Calculations on Mo on B's site in cubic BAs in F-43m (neutral, 1 unpaired electron) with r2SCAN meta-GGA (remark: rough, as its electronic state depends on the k-points) yield a distance between Mo and its 4 nearest As neighbours of 2.35 Å and a force constant k of the Mo–As stretch (4 nearest As atoms) of 16.1 eV/Å².